Within CCSD(T)//PBE0-D3(BJ), the gas-phase reaction [ZnMe(vinyl)]2 → 2 ZnMe(vinyl) (remark: not checked against measurements; the dimer is a loose pair) is found to have a 298 K dissociation enthalpy of 37.4 kJ mol⁻¹.
Within PBE0-D3(BJ), the gas-phase reaction Co2(CO)8 → 2 Co(CO)4 (remark: not checked against measurements; the dimer is a loose pair) is found to have a 298 K dissociation enthalpy of 83.8 kJ mol⁻¹ and a reaction entropy ΔSr (298 K, 1 bar) of 219 J/(mol K).
the gas-phase reaction [In(NHMe)3]2 → 2 In(NHMe)3 was studied in ωB97M(2)//PBE0-D3(BJ) (remark: not checked against measurements), where its 298 K dissociation enthalpy equals 202.2 kJ mol⁻¹.
the gas-phase reaction [Y(iPr)3]2 → 2 Y(iPr)3 was studied in PBE0-D3(BJ) (remark: not checked against measurements), where its 298 K dissociation enthalpy equals 198.6 kJ mol⁻¹ and its reaction entropy ΔSr (298 K, 1 bar) equals 227 J/(mol K).
Within r²SCAN-D4//PBE0-D3(BJ), the gas-phase reaction [Ca(OtBu)2]2 → 2 Ca(OtBu)2 (remark: not checked against measurements) is found to have a 298 K dissociation enthalpy of 263.0 kJ mol⁻¹.
the gas-phase reaction [Zr(SiH3)4]2 → 2 Zr(SiH3)4 was studied in PBE0-D3(BJ) (remark: not checked against measurements; a species has a lower, rearranged form), where its 298 K dissociation enthalpy equals 482.3 kJ mol⁻¹ and its reaction entropy ΔSr (298 K, 1 bar) equals 352 J/(mol K).
Within r²SCAN+rVV10//PBE0-D3(BJ), the gas-phase reaction Ta3F15 → 3 TaF5 (remark: not checked against measurements) is found to have a Δ_dissH(298 K) of 213.3 kJ mol⁻¹.
Within ωB97M-V//PBE0-D3(BJ), the gas-phase reaction [W(OH)5]2 → 2 W(OH)5 (remark: not checked against measurements; a ground state's spin is unsure) is found to have a 298 K dissociation enthalpy of 110.6 kJ mol⁻¹, a reaction Gibbs free energy at 298 K and 1 bar of 47 kJ mol⁻¹, a reaction Gibbs free energy at 500 K and 1 bar of 2 kJ mol⁻¹ and a reaction Gibbs free energy at 700 K and 1 bar of -41 kJ mol⁻¹.
Within CCSD(T)//PBE0-D3(BJ), the gas-phase reaction [MgBr2]2 → 2 MgBr2 (remark: not checked against measurements) is found to have a 298 K dissociation enthalpy of 160.3 kJ mol⁻¹.
the gas-phase reaction [Mg(NCO)2]2 → 2 Mg(NCO)2 was studied in CCSD(T)//PBE0-D3(BJ) (remark: not checked against measurements), where its 298 K dissociation enthalpy equals 211.3 kJ mol⁻¹.
the gas-phase reaction Sc2(N(CH3)2)6 → 2 Sc(N(CH3)2)3 was studied in rev-vdW-DF2//PBE0-D3(BJ) (remark: not checked against measurements), where its Δ_dissH(298 K) equals 228.4 kJ mol⁻¹.
Within ωB97M-V//PBE0-D3(BJ), the gas-phase reaction Cu2(iPr-amd)2 → 2 Cu(iPr-amd) (iPr-amd: N,N'-diisopropylacetamidinate) (remark: not checked against measurements) is found to have a Δ_dissH(298 K) of 393.5 kJ mol⁻¹.
the gas-phase reaction [GaH2(OH)]2 → 2 GaH2(OH) was studied in r²SCAN-D4//PBE0-D3(BJ) (remark: not checked against measurements), where its 298 K dissociation enthalpy equals 182.2 kJ mol⁻¹.
Within ωB97M(2)//PBE0-D3(BJ), the gas-phase reaction [AlH2Br]2 → 2 AlH2Br (remark: not checked against measurements) is found to have a 298 K dissociation enthalpy of 120.2 kJ mol⁻¹.
Within PBE0-D3(BJ), the gas-phase reaction [Zr(OH)4]2 → 2 Zr(OH)4 (remark: not checked against measurements) is found to have a 298 K dissociation enthalpy of 128.5 kJ mol⁻¹ and a reaction entropy ΔSr (298 K, 1 bar) of 240 J/(mol K).
Within ωB97M(2)//PBE0-D3(BJ), the gas-phase reaction [LuI3]2 → 2 LuI3 (remark: not checked against measurements) is found to have a 298 K dissociation enthalpy of 212.1 kJ mol⁻¹.
the gas-phase reaction [GaMe2(NMe2)]2 → 2 GaMe2(NMe2) was studied in r²SCAN-D4//PBE0-D3(BJ) (remark: not checked against measurements), where its 298 K dissociation enthalpy equals 182.8 kJ mol⁻¹.
Within CCSD(T)//PBE0-D3(BJ), the gas-phase reaction [SnI2]2 → 2 SnI2 is found to have a 298 K dissociation enthalpy of 105.9 kJ mol⁻¹.
the gas-phase reaction [La(iPr)3]2 → 2 La(iPr)3 was studied in ωB97M-V//PBE0-D3(BJ) (remark: not checked against measurements), where its 298 K dissociation enthalpy equals 165.7 kJ mol⁻¹, its reaction Gibbs free energy at 298 K and 1 bar equals 104 kJ mol⁻¹, its reaction Gibbs free energy at 500 K and 1 bar equals 61 kJ mol⁻¹ and its reaction Gibbs free energy at 700 K and 1 bar equals 20 kJ mol⁻¹.
the gas-phase reaction Ta2(CH3O)10 → 2 Ta(CH3O)5 was studied in ωB97M(2)//PBE0-D3(BJ) (remark: not checked against measurements), where its Δ_dissH(298 K) equals 170.3 kJ mol⁻¹.
the gas-phase reaction [Ca(OEt)2]2 → 2 Ca(OEt)2 was studied in ωB97M(2)//PBE0-D3(BJ) (remark: not checked against measurements), where its 298 K dissociation enthalpy equals 243.3 kJ mol⁻¹.
the gas-phase reaction [YCl3]2 → 2 YCl3 was studied in CCSD(T)//PBE0-D3(BJ) (remark: not checked against measurements), where its 298 K dissociation enthalpy equals 218.6 kJ mol⁻¹.
Within CCSD(T)//PBE0-D3(BJ), the gas-phase reaction [Sn(NMe2)2]2 → 2 Sn(NMe2)2 (remark: not checked against measurements) is found to have a 298 K dissociation enthalpy of 140.2 kJ mol⁻¹.
the gas-phase reaction [La(NCO)3]2 → 2 La(NCO)3 was studied in PBE0-D3(BJ) (remark: not checked against measurements; the dimer is a loose pair), where its 298 K dissociation enthalpy equals 249.1 kJ mol⁻¹ and its reaction entropy ΔSr (298 K, 1 bar) equals 245 J/(mol K).
Within ωB97M-V//PBE0-D3(BJ), the gas-phase reaction [InF3]2 → 2 InF3 is found to have a 298 K dissociation enthalpy of 198.9 kJ mol⁻¹, a reaction Gibbs free energy at 298 K and 1 bar of 149 kJ mol⁻¹, a reaction Gibbs free energy at 500 K and 1 bar of 114 kJ mol⁻¹ and a reaction Gibbs free energy at 700 K and 1 bar of 78 kJ mol⁻¹.
Within CCSD(T)//PBE0-D3(BJ), the gas-phase reaction [Ca(OMe)2]2 → 2 Ca(OMe)2 (remark: not checked against measurements) is found to have a 298 K dissociation enthalpy of 244.8 kJ mol⁻¹.
Within ωB97M-V//PBE0-D3(BJ), the gas-phase reaction [Zn(vinyl)Cl]2 → 2 Zn(vinyl)Cl (remark: not checked against measurements) is found to have a 298 K dissociation enthalpy of 74.3 kJ mol⁻¹, a reaction Gibbs free energy at 298 K and 1 bar of 25 kJ mol⁻¹, a reaction Gibbs free energy at 500 K and 1 bar of -11 kJ mol⁻¹ and a reaction Gibbs free energy at 700 K and 1 bar of -47 kJ mol⁻¹.
the gas-phase reaction [InCl2(OMe)]2 → 2 InCl2(OMe) was studied in CCSD(T)//PBE0-D3(BJ) (remark: not checked against measurements), where its 298 K dissociation enthalpy equals 242.9 kJ mol⁻¹.
Within r²SCAN-D4//PBE0-D3(BJ), the gas-phase reaction [HfEt4]2 → 2 HfEt4 (remark: not checked against measurements) is found to have a 298 K dissociation enthalpy of 47.9 kJ mol⁻¹.
the gas-phase reaction [GeF2]2 → 2 GeF2 was studied in r²SCAN-D4//PBE0-D3(BJ) (remark: not checked against measurements), where its 298 K dissociation enthalpy equals 97.7 kJ mol⁻¹.
Within CCSD(T)//PBE0-D3(BJ), the gas-phase reaction [CdCl2]2 → 2 CdCl2 (remark: not checked against measurements) is found to have a 298 K dissociation enthalpy of 89.8 kJ mol⁻¹.
Within ωB97M(2)//PBE0-D3(BJ), the gas-phase reaction Ru2Cl4(CO)6 → 2 RuCl2(CO)3 (remark: not checked against measurements) is found to have a Δ_dissH(298 K) of 235.1 kJ mol⁻¹.